| Formula | Symmetry | System | Theory | Remark | Isotropic hyperfine parameter a for ²⁷Al [MHz] | ²⁷Al anisotropic hyperfine constant b (A∥ = a + 2b) [MHz] |
|---|---|---|---|---|---|---|
| alpha-Al2O3 | R-3c | interstitial H, charge 0, spin 1/2, about S6 symmetry, nucleus: Al with 6 O at 1.89 to 1.97 Å and 1 H at 1.93 Å, 1.93 Å from the atom with the most spin, mean of 2 alike | PBEsol on HSE06 geometries | this charge is never the stable one; the isotropic part lacks core polarization | -16.2 | 3.12 |
| 2H-AlN | - | defect pair of a H interstitial defect and a vacancy on the Al sublattice, charge -1, spin 1/2, about Cs symmetry, nucleus: Al with 4 N at 1.87 to 1.90 Å, 1.87 Å from the atom with the most spin | DD-PBE0 on HSE06 geometries | the isotropic part lacks core polarization | -27.7 | 1.17 |